A Zn atom (bonded to 4 O; 3.59 Å from the defect) at an O vacancy (charge 0; the missing O was bonded to 3 In and 1 Zn; nearest metals Zn at 1.7 Å, In at 2.1 Å, In at 2.1 Å, In at 2.6 Å and In at 3.5 Å) in amorphous indium gallium zinc oxide with an atomic ratio of In:Ga:Zn = 2:1:1 was studied in HSE06 on r2SCAN geometries (remark: such values missed their lab check; a learned potential made the glass), where its ⁶⁷Zn quadrupole coupling C_Q (eQV_zz/h) equals 26.1 MHz.
A Zn atom (bonded to 4 O; 3.14 Å from the defect) at an O vacancy (charge +2; the missing O was bonded to 1 In, 1 Ga and 2 Zn; nearest metals Zn at 1.7 Å, Zn at 2.1 Å, Ga at 2.3 Å, In at 2.7 Å and Zn at 3.1 Å) in amorphous In-Ga-Zn oxide (In:Ga:Zn = 1:1:4) was studied in HSE06 on r2SCAN geometries (remark: such values missed their lab check; a learned potential made the glass), where its ⁶⁷Zn quadrupole coupling C_Q (eQV_zz/h) equals -21.0 MHz.
Within r2SCAN meta-GGA, a Zn atom (bonded to 4 O and 1 H; to 4 O without the defect; 1.63 Å from the defect) at an O vacancy holding one H (charge +1; as H on metal; the missing O was bonded to 1 Ga and 3 Zn; nearest metals Zn at 1.7 Å, Zn at 1.8 Å, Zn at 2.6 Å, Ga at 3.2 Å and Ga at 3.2 Å) in amorphous Ga-Zn-O with Ga:Zn = 1:1 (remark: such values missed their lab check; a learned potential made the glass; includes a lasting rearrangement of the glass) is found to have a ⁶⁷Zn quadrupole coupling C_Q (eQV_zz/h) of 10.6 MHz and a quadrupolar asymmetry parameter ηQ of 0.80.
A Zn atom (bonded to 4 O at 1.90 to 2.02 Å) in amorphous indium gallium zinc oxide with an atomic ratio of In:Ga:Zn = 2:2:1 (defect-free, melt-quenched sample 5) was studied in LAK on r2SCAN geometries (remark: such values missed their lab check; a learned potential made the glass), where its ⁶⁷Zn quadrupole coupling C_Q (eQV_zz/h) equals -14.0 MHz.